Calculated properties

RPBE on r²SCAN geometries run on α-cristobalite SiO2(101) with 4.9 single silanols per nm², then modified (added HF: 3.7 per nm²), recoil ejection of HF from the surface, kick along the outward normal to the group HF as a whole, which has no covalent bonds to the surface and whose F lies 0.45 Å below the highest atom, 1.63 nm² cell at 0 K (remark: not checked against measurements) finished: frozen-atom removal energy (to take neutral HF far away with every atom frozen) = 0.94 eV
r²SCAN+rVV10 run on freestanding (101)-oriented tetragonal ZrO2 (P42/nmc) thin film with a thickness of 6 cation layers, indexed on a 3.6 × 3.6 × 5.2 Å cell, bare, doped with 1 Al for Zr and 1 F for O per 45 Å² cell, dopants in the middle layers (remark: not checked against measurements) finished: mean effective coordination number of Al = 4.5, mean bond length of Al = 1.850 Å, mean Bader charge of Al = 2.51 e, mean number of cations bound to F = 3, mean bond length of F = 2.330 Å, mean Bader charge of F = -0.88 e
hybrid DFT (HSE06) run on ZnO, (Vac_Zn–N_O) defect complex, total spin moment of 1 μB in the +2 charge state and 2 μB in the +1 charge state (remark: one charge is never the lowest (negative U); the same atoms are lower as another defect; it has rearranged away from the named sites; the carrier changes its orbital on the way; one vibration describes it poorly; from an extrapolated curve; such barriers missed their lab check, and real ones can be far lower) finished: classical capture barrier from the configuration-coordinate curves (electron capture at charge +2) = 1.49 eV, Marcus capture barrier (electron capture at charge +2) = 0.23 eV, Marcus capture barrier (hole capture at charge +1) = 0.12 eV
DFT (PBEsol) run on polar orthorhombic (Pca21) Hf0.5Zr0.5O2 with Sc on 12.5% of the cation sites and compensating vacancies on 3.12% of the O sites, (111) film at +2% biaxial strain, one quasi-random Hf14Zr14Sc4O62 cell, uniform polarization reversal with the polar and spacer layers swapping roles (remark: not checked against measurements; the polar phase is strongly distorted) finished: switching barrier = 21.1 meV per formula unit, energy of the reversed state relative to the start, with the dopants left in place = 15.4 meV per formula unit, spontaneous polarization (half the charge switched along c) = 34.8 μC/cm²
r²SCAN+rVV10 run on initially bare Ru(10-10), after adsorbing 6.5 Br per nm², 0.92 nm² cell (remark: from a provisional projection; r2SCAN+rVV10's magnetism here may be an artefact) finished: mean Br-Ru ICOHP (added Br bonded to 3 Ru) = -1.57 eV, mean Br-Ru bond order ICOBI (added Br bonded to 3 Ru) = 0.25
RPBE run on F diffusion along the Σ3 (111)[1-10] symmetric tilt grain boundary in fcc Rh (remark: the same calculation in r2SCAN missed its lab check) finished: energy of the substitutional F above the most stable state of F there = 0.00 eV, energy of the pair of substitutional F and a vacancy on Rh sites above the most stable state of F there = 0.52 eV, energy of the interstitial F above the most stable state of F there = 1.57 eV
r²SCAN+rVV10 + transition-state theory with a kT/h prefactor run on O(Hf)2 dangling-bond defect near the a-HfO2/ML-MoS2 interface, 1.4 Å into the amorphous HfO2 from interface 2, total charge 0, reaction: O-H + H′2 → O-H′ + HH′ (remark: one path at one site in one model; not checked against measurements) finished: log10 of the zero-point-corrected forward rate per second (at 125 °C) = -2.2, log10 of the zero-point-corrected forward rate per second (at 400 °C) = 4.2, log10 of the zero-point-corrected reverse rate per second (at 125 °C) = -2.7, log10 of the zero-point-corrected reverse rate per second (at 400 °C) = 3.9
ωB97M-V//r²SCAN+rVV10 run on pyridine adsorbed on GaN(0001), with three F for every four top Ga atoms, coverage 0.95 per nm², intact (remark: not checked against measurements; the slab has an unscreened polarization field; a bond of the surface opens) finished: adsorption energy (negative if bound) = -2.11 eV
LAK on r²SCAN geometries run on amorphous multicomponent oxide with In, Ga and Zn cations in a mole ratio of 1:2:1, O atom (bonded to 1 In, 1 Ga and 1 Zn; 3.26 Å from the defect) at an O vacancy holding one H (charge +1; as H on metal; the missing O was bonded to 1 In, 1 Ga and 1 Zn; nearest metals Ga at 1.8 Å, Zn at 2.3 Å, In at 2.6 Å, Ga at 3.2 Å and Zn at 3.3 Å) (remark: such values missed their lab check; a learned potential made the glass) finished: quadrupole coupling C_Q of ¹⁷O = 4.65 MHz
harmonic transition-state theory on rev-vdW-DF2 run on the reaction IrCp(CO)2* → Ir(cyclo[CCHCHCHCH])(CO)2* + H* on Ir(211) precovered with 7.7 O per nm², 1.82 nm² cell (remark: this method missed its lab check on clean surfaces' barriers; an adsorbed state may be short-lived; may be too fast, as any rise to the separated fragments isn't counted; further bonds break past the saddle) finished: log10 of the forward rate constant in s⁻¹ (200 °C) = 7.5, log10 of the forward rate constant in s⁻¹ (300 °C) = 8.5, log10 of the forward rate constant in s⁻¹ (400 °C) = 9.3
DFT (r2SCAN) run on monoclinic HfO2(-111) after fluorination to a coverage of 18.3 F/nm², recoil ejection of O from the surface, 50° off-normal (outward) kick at a random open azimuth on the O atom 1.84 Å under the highest atom, 3-fold O-Hf bonded to the surface, 1.31 nm² surface cell at 0 K finished: mean length of its O-Hf bonds to the surface (before the kick) = 2.04 Å, Bader charge of the kicked O (before the kick) = -1.24 e, mean Bader charge of the Hf bonded to it (before the kick) = 2.72 e
HISS run on substitutional germanium (Ge_Zn) with additional hydrogen near the a-HfO2/a-InGaZn4O7 heterointerface, distance from interface 1 into the amorphous InGaZn4O7: 1.7 Å (remark: one site in one model; not checked against measurements) finished: passivation reaction energy (negative if exothermic) exchanging atoms with H2 molecules (Fermi level at mid-gap of amorphous InGaZn4O7) = -2.11 eV
hybrid DFT (HSE06) run on MgO, point defect Zr_Mg, total spin moment of 1 μB in the +1 charge state and 2 μB in the 0 charge state finished: mass-weighted displacement ΔQ between the charge states (+1/0) = 1.11 amu^½ Å, largest displacement of an atom between the charge states (+1/0) = 0.11 Å
CCSD(T)//ωB97X-D3(BJ) run on gas-phase electron-impact dissociative ionization e + Pt(C2H4)(CO)2 → Pt(CO)2⁺ + C2H4 + 2e (remark: not checked against measurements) finished: thermochemical threshold energy at 0 K = 10.10 eV
PBEsol on HSE06 geometries run on 4H-SiC, (Si_C–As_Si) defect complex, 4H polytype, charge 0, spin 1/2, on the hexagonal site of C and the quasi-cubic site of Si, about Cs symmetry, nucleus: C with 4 Si at 1.87 to 1.90 Å, 3.38 Å from the atom with the most spin (remark: this charge is never the stable one) finished: isotropic ¹³C hyperfine coupling a = 35.8 MHz, axial ¹³C hyperfine coupling b (A∥ = a + 2b) = 0.39 MHz, net spin on the atom (in its Voronoi cell) = 0.009 electrons
hybrid DFT (HSE06) run on near-interfacial V_In defect with one H atom added, a-HfO2 on a-In2O3, distance from interface 1 into the amorphous In2O3: 0.8 Å (remark: one site in one model; not checked against measurements) finished: binding energy (positive if bound) relative to a free H atom (charge +1 before and after) = 4.22 eV, binding energy (positive if bound) relative to a free H atom (charge -1 before and after) = 4.56 eV, binding energy (positive if bound) relative to a free H atom (charge -2 before and after) = 5.24 eV, binding energy (positive if bound) relative to a free H atom (Fermi level at the CBM of amorphous In2O3) = 4.23 eV
DFT (r2SCAN) run on amorphous multicomponent oxide with In, Ga and Zn cations in a mole ratio of 4:2:3, O atom (neighbours Ga at 1.87 Å (which has 4 O), In at 2.13 Å (4 O), In at 2.28 Å (6 O), In at 2.40 Å (6 O); H at 2.15 Å; 2.15 Å from the defect) at an O vacancy with one H 2.2 Å away (charge -1; as H on metal; the missing O was bonded to 2 In and 2 Ga; the metals nearest to the vacant site are In at 1.5 Å, Zn at 1.7 Å, In at 2.3 Å, Ga at 2.8 Å and Ga at 3.7 Å) (remark: such values missed their lab check; a learned potential made the glass; metals trap two of the electrons, and in HSE06 such forms are almost never as stable as charge +1) finished: quadrupole coupling C_Q of ¹⁷O = 3.40 MHz, field-gradient asymmetry η = 0.88
DFT (PBEsol) run on monolayer of SnSe isostructural with SnS, at +1% biaxial strain, in a form that is relaxed from a start with the two planes slid opposite ways, and the metals close together between the chalcogens, on the polar form's lattice (remark: not checked against measurements) finished: energy relative to the polar form = 320.42 meV per 4-atom cell
DFT (r2SCAN) run on a-GaZnO (Ga:Zn = 2:1), O atom (bonded to 2 Ga and 1 Zn; 2.91 Å from the defect) at an O vacancy (charge 0; the missing O was bonded to 2 Ga and 1 Zn; nearest metals Ga at 1.5 Å, Ga at 1.6 Å, Zn at 3.3 Å, Ga at 3.3 Å and Ga at 3.5 Å) (remark: such values missed their lab check; a learned potential made the glass) finished: quadrupole coupling C_Q of ¹⁷O = 3.15 MHz, field-gradient asymmetry η = 0.15
r²SCAN+rVV10 run on bare W(110), band of the wag of CH2 bonded to C and S (mixed with the rock of CH3 bonded to C; one mode per cell) at the reacting site after the step EtSH → SEt* + H* (EtSH dissociates at a bond to H), 1.1 nm² cell (remark: the product may have lower forms) finished: share of the named motion in the band = 74 %
HISS run on Cl on O's site in amorphous In-Ga-Zn oxide (In:Ga:Zn = 1:1:4), at an O site originally bonded to Zn at 1.91 Å, Zn at 1.92 Å, In at 2.08 Å, Fermi level at the conduction band minimum, against ½Cl2 and ½O2 (remark: a learned potential made the glass; not checked against measurements; one site in one model; includes a lasting rearrangement of the glass) finished: formation energy (charge +1) = 0.78 eV
LAK with a full core hole on r²SCAN geometries run on a-InZnO (In:Zn = 2:1), O atom (neighbours Zn at 1.88 Å (which has 4 O), Zn at 2.01 Å (5 O), In at 2.12 Å (6 O); 2.95 Å from the defect) at an O vacancy (charge +2; the missing O was bonded to 2 In and 1 Zn; nearest metals In at 2.1 Å, Zn at 2.4 Å, In at 3.0 Å, Zn at 3.0 Å and In at 3.2 Å), convolved with a 1 eV broadening function, energies calibrated on the observed peak of ZnO (remark: such values missed their lab check; a learned potential made the glass; includes a lasting rearrangement of the glass) finished: onset of the O K-edge absorption (where the cross-section reaches 0.25 Mb) = 530.97 eV, centroid of the O K-edge absorption (over 528 to 548 eV) = 538.44 eV, peak energy of the O K-edge absorption (1st of 3 peaks) = 533.8 eV, peak energy of the O K-edge absorption (2nd of 3 peaks) = 539.2 eV, peak energy of the O K-edge absorption (3rd of 3 peaks) = 544.8 eV
HSE06 on r²SCAN+rVV10 geometries run on α-PbO2-type TiO2 with 1 Dy and 1 Ta both substituting for Ti per 16 formula units, most stable configuration found, fully relaxed cell (remark: the same calculation in r2SCAN+rVV10 missed its lab check; the rutile cell can't hold a distortion that may lower it; the frozen 4f shell biases this method; these methods wrongly put other TiO2 phases below rutile; the α-PbO2-type cell's phonons weren't tested) finished: energy relative to the rutile phase = -35.0 meV per formula unit
LAK on r²SCAN geometries run on a-GaZnO (Ga:Zn = 1:5), O atom (bonded to 4 Zn; 3.70 Å from the defect) at interstitial H (charge -1; as a hydroxyl; nearest metals Zn at 2.3 Å, Zn at 2.3 Å, Zn at 2.4 Å, Zn at 2.4 Å and Zn at 2.5 Å) (remark: such values missed their lab check; a learned potential made the glass; it may ionize in a larger cell; metals trap two of the electrons, and in HSE06 such forms are almost never as stable as charge +1; includes a lasting rearrangement of the glass) finished: quadrupole coupling C_Q of ¹⁷O = -3.41 MHz
RPBE//rev-vdW-DF2 run on adsorbed AlH3 on Al/Ru-terminated RuAl(110) (remark: the same calculation in rev-vdW-DF2 missed its lab check) finished: adsorption energy (negative if bound) = -3.39 eV, formation energy (against Al(s) and H2(g)) = -2.09 eV
LAK on r²SCAN geometries run on amorphous In-Ga-Zn oxide (In:Ga:Zn = 5:1:6), In atom (bonded to 6 O; 2.66 Å from the defect) at interstitial H (charge +1; as a hydroxyl; nearest metals In at 2.6 Å, In at 2.7 Å, In at 2.7 Å, Zn at 2.9 Å and Ga at 2.9 Å) (remark: such values missed their lab check, which had only other elements; a learned potential made the glass; includes a lasting rearrangement of the glass) finished: quadrupole coupling C_Q of ¹¹⁵In = 282 MHz
hybrid DFT (HSE06) run on an O vacancy near the interface of HfO2/SiO2 on Si(001), 1.7 Å into the amorphous SiO2 from interface 3, the second interface of SiO2 with HfO2, at a site bonded to 2 Si, Fermi level at the VBM of Si, against O2 molecules (remark: one site in one model; not checked against measurements) finished: formation energy (charge +1) = 6.70 eV, formation energy (charge 0) = 5.75 eV
DFT (r2SCAN) run on bixbyite In2O3 (space group Ia-3), Ga on In's site next to W on In's site, charge +3, on the In site with 6 O at 2.13 to 2.23 Å finished: Bader charge of In (one atom 4.4 Å from the defect's centre) = 1.94 e, Bader charge of In (one atom 4.5 Å from the defect's centre) = 1.94 e, Bader charge of In (one atom 4.9 Å from the defect's centre) = 1.94 e
DFT (r2SCAN) run on Mo (space group Im-3m), ordered substitutional alloy with Re occupying 1/16 of the Mo sites, Mo15Re (Pm-3m), neutral cell, [100] uniaxial tension with lateral and shear stresses relaxed finished: volume change (at 1% tensile strain) = 0.5 %, volume change (at 2.5% tensile strain) = 1.3 %, volume change (at 5% tensile strain) = 2.5 %, volume change (at 7.5% tensile strain) = 3.6 %, volume change (at 10% tensile strain) = 4.5 %, volume change (at 12.5% tensile strain) = 5.2 %
r²SCAN ΔSCF on r²SCAN+rVV10 geometries run on structurally distorted (100)-oriented cubic TaN with a bare surface, C atom (bonded to H, C and 2 Co) of intact adsorbed dicobalt hexacarbonyl tert-butylacetylene, adsorption density 0.65 nm⁻² (remark: not checked against measurements; the thin slab distorts; the surface is metastable, as it has a lower form; a lower magnetic state wasn't used; partly dissociated, with a bond stretched by over 18%; the slab is probably too thin, so it may be 0.4 eV off) finished: core-level C 1s binding-energy shift (relative to C bonded to H, C and 2 Co in gaseous CCTBA, after adding the adsorbate-free surface's work function) = -3.31 eV, initial-state part of the C 1s shift (relative to C bonded to H, C and 2 Co in gaseous CCTBA, after adding the adsorbate-free surface's work function) = -1.38 eV, final-state (screening) part of the C 1s shift (relative to C bonded to H, C and 2 Co in gaseous CCTBA, after adding the adsorbate-free surface's work function) = -1.93 eV
hybrid DFT (HSE06) run on GaAs, point defect W_i, total spin moment of 1 μB in the +1 charge state and 0 μB in the 0 charge state (remark: such barriers missed their lab check, and real ones can be far lower) finished: classical capture barrier from the configuration-coordinate curves (electron capture at charge +1) = 0.17 eV, Marcus capture barrier (electron capture at charge +1) = 0.08 eV, Marcus capture barrier (hole capture at charge 0) = 0.84 eV
DFT (r2SCAN) run on Si, (O_i–S_Si) defect complex, total spin moment of 0 μB in the +2 charge state and 1 μB in the +1 charge state (remark: such barriers missed their lab check, and real ones can be far lower) finished: classical capture barrier from the configuration-coordinate curves (hole capture at charge +1) = 0.00 eV, Marcus capture barrier (hole capture at charge +1) = 0.00 eV